{"compound": "gas-phase reaction Ru(EtCp)Me(CO)2 → RuMe(CO)2 + EtCp", "method": "PBE0-D3(BJ)", "closest Ru···C distance to the leaving ligand in the undissociated reactant [angstrom]": 2.248, "maximum Ru-C distance to the leaving ligand in the reactant [angstrom]": 2.300, "summed Wiberg-Mayer bond order to the departing ligand": 1.11, "sum of Bader atomic charges over the leaving ligand in the reactant [e]": -0.19, "electronic bond dissociation energy without fragment relaxation [kJ/mol]": 507}
{"compound": "gas-phase reaction Ru(EtCp)(dmpd) → Ru(EtCp) + dmpd", "system": "dmpd: 2,4-dimethylpentadienyl", "method": "PBE0-D3(BJ)", "closest Ru···C distance to the leaving ligand in the undissociated reactant [angstrom]": 2.143, "maximum Ru-C distance to the leaving ligand in the reactant [angstrom]": 2.165, "summed Wiberg-Mayer bond order to the departing ligand": 2.08, "sum of Bader atomic charges over the leaving ligand in the reactant [e]": -0.40, "electronic bond dissociation energy without fragment relaxation [kJ/mol]": 661}